* AuLaSi<sub>3</sub>Y (Fmmm, orthorhombic), neutral antisite Si on the Au sublattice, pure-element reservoirs, 24-atom supercell: vdW-DF (remark: doubtful: it includes the strain energy of another functional's geometry) formation energy 1.16 eV
* Ca2MgNi2 (Immm): DFT (r2SCAN) heat of formation -0.09 eV atom⁻¹
* Ba<sub>2</sub>MgSn<sub>6</sub> (P-3m1, trigonal): DFT (PBEsol) elastic stiffness constant C<sub>44</sub> 19.90 GPa, polycrystalline Poisson's ratio ν (Hill average) 0.321, polycrystalline longitudinal elastic wave velocity v<sub>l</sub> 3.202 km s⁻¹, speed of sound (shear waves, polycrystal) 1.645 km s⁻¹, Debye temperature Θ<sub>D</sub> from the average sound velocity 178.1 K
* CaGe2O5 (P-1), Se substituting for O (site 3 of 5), 3.33% Se: hybrid DFT (HSE06) cell length a 5.487 Å, unit-cell edge length b 5.584 Å, c lattice constant 6.943 Å, mean dopant–neighbour distance over the 2 closest atoms 2.342 Å, ΔV/V (per-atom volumes) 3.058 %
* TiTaMo3 (Fmm2), (100) surface, 9.5 Å film: hybrid DFT (HSE06) (remark: doubtful: it includes the strain energy of another functional's geometry) γ<sub>surf</sub> 3.25 J/m2
* InNi<sub>5</sub>P (P4/mmm, tetragonal), Co replacing Ni (12-fold site), 1 in every 20 substituted: DFT (r2SCAN) substitution energy E<sub>sub</sub> 0.92 eV
* AsIn<sub>2</sub>N (P1, triclinic), neutral In vacancy (site 6 of 6), pure-element reservoirs, 24-atom supercell: SOGGA11 (remark: doubtful: it includes the strain energy of another functional's geometry) formation energy 3.80 eV
* PSeYZr (R3m, rhombohedral), (11-20) facet, d<sub>slab</sub> = 7.5 Å: DFT (r2SCAN) work function 3.19 eV
* Ga<sub>2</sub>PdY<sub>2</sub> (C2/m, monoclinic): DFT (r2SCAN) atomic volume 21.4 Å^3/atom
* KO (potassium peroxide) (Cmce, orthorhombic), (110) facet, d<sub>slab</sub> = 9.6 Å: hybrid DFT (HSE06) γ<sub>surf</sub> 0.36 J/m2
* In<sub>2</sub>Sn<sub>7</sub> (P-31m, trigonal), (0001) facet, d<sub>slab</sub> = 8.6 Å: PET-MAD-S 1.6 (machine-learned potential) γ<sub>surf</sub> 0.30 J/m2
* Co<sub>2</sub>CrFe (I-4m2, tetragonal): MEAM (force field) G<sub>VRH</sub> 58.91 GPa, Hill Young's modulus E<sub>H</sub> 160.9 GPa, elastic stiffness constant C<sub>11</sub> 249.8 GPa, elastic stiffness constant C<sub>12</sub> 190.5 GPa, elastic stiffness constant C<sub>13</sub> 165.7 GPa, elastic stiffness constant C<sub>33</sub> 254.3 GPa